{"formula": "tetragonal BaFeRhP2 (barium iron rhodium phosphide)", "sg": "I-4m2, tetragonal", "case": "(100) face, 5.8 Å thick layer", "xc": "PBEsol", "net magnetic moment μ [Bohr magnetons per atom]": 0.24}
{"formula": "tetragonal CoNi3 intermetallic", "sg": "P4/mmm, tetragonal", "case": "(110) face, 6.9 Å thick layer", "xc": "optPBE-vdW", "net magnetic moment μ [Bohr magnetons per atom]": 0.91}
{"formula": "V2MnPd8", "sg": "C2/m", "xc": "r2SCAN+rVV10", "net magnetic moment μ [Bohr magnetons per atom]": 0.74}
{"formula": "tetragonal Hf5Mn4Ga intermetallic", "sg": "P4/mmm, tetragonal", "case": "(110) face, 8.9 Å thick layer", "xc": "PBEsol", "net magnetic moment μ [Bohr magnetons per atom]": 0.47}
{"formula": "triclinic Ru2Co3Ni5Ag6 intermetallic", "sg": "P1, triclinic", "xc": "HSE06", "net magnetic moment μ [Bohr magnetons per atom]": 0.92}
{"formula": "orthorhombic Co2Pt6Ni intermetallic", "sg": "Fmmm, orthorhombic", "case": "(010) face, 11.2 Å thick layer", "xc": "BEEF-vdW", "net magnetic moment μ [Bohr magnetons per atom]": 0.77}
{"formula": "monoclinic FeCo4Ni8 intermetallic", "sg": "C2/m, monoclinic", "case": "(110) face, 9.5 Å thick layer", "xc": "HISS", "remark": "doubtful: the cells may be in different spin or electronic states, so their differences needn't come from the stated change", "net magnetic moment μ [Bohr magnetons per atom]": 1.38}
{"formula": "rhombohedral ordered Mg1.5Zn0.5VO4", "sg": "R-3m, rhombohedral", "xc": "PBEsol", "net magnetic moment μ [Bohr magnetons per atom]": 0.14}
{"formula": "tetragonal TaMn4Al3 intermetallic", "sg": "P4/mmm, tetragonal", "case": "(110) face, 10.6 Å thick layer", "xc": "HISS", "net magnetic moment μ [Bohr magnetons per atom]": 1.67}
{"formula": "orthorhombic Fe5Ir7 intermetallic", "sg": "Cmmm, orthorhombic", "xc": "v2-sregTM", "remark": "not the ground state", "net magnetic moment μ [Bohr magnetons per atom]": 1.12}
{"formula": "hexagonal Y6FeSn2 intermetallic", "sg": "P-62m, hexagonal", "case": "(10-10) face, 7.0 Å thick layer", "xc": "r²SCAN", "net magnetic moment μ [Bohr magnetons per atom]": 0.02}
{"formula": "tetragonal CrIr2Zn intermetallic", "sg": "P4/mmm, tetragonal", "case": "(110) face, 5.8 Å thick layer", "xc": "MS-B86bl", "net magnetic moment μ [Bohr magnetons per atom]": 0.55}
{"formula": "chi-Fe5C2", "xc": "HSE06", "net magnetic moment μ [Bohr magnetons per atom]": 1.71}
{"formula": "monoclinic Co2Ag3Al3 intermetallic", "sg": "Cm, monoclinic", "xc": "r²SCAN", "net magnetic moment μ [Bohr magnetons per atom]": 0.33}
{"formula": "tetragonal CoPt4Ni4 intermetallic", "sg": "I4/mmm, tetragonal", "case": "(100) face, 7.9 Å thick layer", "xc": "r²SCAN", "net magnetic moment μ [Bohr magnetons per atom]": 0.83}
{"formula": "B1 NpTe", "xc": "HSE12s", "remark": "doubtful: the run may have ended in a false, metastable or unconverged electronic or spin state", "net magnetic moment μ [Bohr magnetons per atom]": 2.07}
{"formula": "MnFe2PdNi2 intermetallic", "case": "(110) thin film, thickness t ≈ 7 Å (ordered-cell indices), Pt substitution at the outermost Mn sites", "xc": "LDA", "net magnetic moment μ [Bohr magnetons per atom]": 1.53}
{"formula": "trigonal Ni2CoIn2 intermetallic", "sg": "P-3m1, trigonal", "xc": "SOGGA11", "net magnetic moment μ [Bohr magnetons per atom]": 0.42}
{"formula": "hexagonal PdNi5 intermetallic", "sg": "P-6m2, hexagonal", "case": "(11-20) face, 7.6 Å thick layer", "xc": "vdW-DF-C09", "net magnetic moment μ [Bohr magnetons per atom]": 0.62}
{"formula": "Ni2H", "sg": "P-3m1", "case": "(10-10) surface, 10.9 Å film", "xc": "r2SCAN+rVV10", "net magnetic moment μ [Bohr magnetons per atom]": 0.31}
{"formula": "orthorhombic VCr7Fe intermetallic", "sg": "Fmm2, orthorhombic", "xc": "PBEsol", "net magnetic moment μ [Bohr magnetons per atom]": 0.06}
{"formula": "monoclinic Ni4CoAu2In3 intermetallic", "sg": "Pm, monoclinic", "xc": "PBEsol", "net magnetic moment μ [Bohr magnetons per atom]": 0.20}
{"formula": "Rh2CoSn", "sg": "I4/mmm", "case": "(100) surface, 6.0 Å film", "xc": "LDA", "net magnetic moment μ [Bohr magnetons per atom]": 0.57}
{"formula": "rhombohedral Rh2Co5Ni intermetallic", "sg": "R3m, rhombohedral", "case": "(11-20) face, 5.1 Å thick layer", "xc": "PBEsol", "net magnetic moment μ [Bohr magnetons per atom]": 1.45}
{"formula": "Ni8N", "sg": "Fm-3m", "case": "(111) surface, 16.4 Å film", "xc": "optPBE-vdW", "net magnetic moment μ [Bohr magnetons per atom]": 0.27}
{"formula": "tetragonal Ti3Fe4Ga intermetallic", "sg": "P4/mmm, tetragonal", "case": "(110) face, 8.2 Å thick layer", "xc": "PBEsol", "net magnetic moment μ [Bohr magnetons per atom]": 0.33}
{"formula": "K2VCl3F", "sg": "Immm", "case": "(010) surface, 7.3 Å film", "xc": "r2SCAN+rVV10", "remark": "not the ground state", "net magnetic moment μ [Bohr magnetons per atom]": 0.43}
{"formula": "hexagonal Gd2O3(11-20) slab", "case": "3.7 Å thick layer", "xc": "r²SCAN", "net magnetic moment μ [Bohr magnetons per atom]": 2.80}
{"formula": "tetragonal YbVO4 (ytterbium vanadium oxide)", "sg": "I41/amd, tetragonal", "case": "(100) face, 7.0 Å thick layer", "xc": "PBEsol", "remark": "4f moments left out", "net magnetic moment μ [Bohr magnetons per atom]": 0.00}
{"formula": "tetragonal VRu3Ge2 (vanadium ruthenium germanide)", "sg": "P4/mmm, tetragonal", "xc": "HSE06", "net magnetic moment μ [Bohr magnetons per atom]": 0.18}
{"formula": "Mg2Co3Ga intermetallic", "case": "(10-10) thin film, thickness t ≈ 8 Å (ordered-cell indices), Ru substitution at the outermost Co sites", "xc": "HSE06", "net magnetic moment μ [Bohr magnetons per atom]": 0.89}
{"formula": "tetragonal TaCo3 intermetallic", "sg": "I4/mmm, tetragonal", "case": "(100) face, 9.0 Å thick layer", "xc": "PBEsol", "net magnetic moment μ [Bohr magnetons per atom]": 0.55}